First-principles data

BaLa5Ga3 (Pnma) was studied in r2SCAN, where its magnetic moment equals 0.00 μB per atom.
Within r²SCAN+rVV10, W$_{2}$CuO$_{7}$ (C2/c, #15) (remark: the magnetic order is undecided) is found to have a magnetic moment of 0.10 μB per atom.
NbO$_{4}$SeF (P3$_{1}$, #144) was studied in r²SCAN+rVV10, where its magnetic moment equals 0.00 μB per atom.
Pd$_{4}$Co$_{13}$B$_{2}$ (Cmmm, #65) was studied in r2SCAN, where its magnetic moment equals 1.37 μB per atom.
NaAgF2 (R-3m) was studied in r2SCAN, where its magnetic moment equals 0.00 μB per atom.
Within r2SCAN, Ag2AlSn3Ge3 (P63/mmc) is found to have a magnetic moment of 0.00 μB per atom.
FeYGe (Cmcm, #63) was studied in r2SCAN, where its magnetic moment equals 0.00 μB per atom.
Within optB86b-vdW, alpha-CF$_{4}$ (C2/c, #15) is found to have a magnetic moment of 0.00 μB per atom.